{"formula": "Ag₃PO₄ (trisilver phosphate)", "sg": "#31", "xc": "HSE", "computed Eg [eV]": 1.82}
{"formula": "C₂CaCoFe", "sg": "#119", "xc": "r²SCAN", "computed Eg [eV]": 0.00}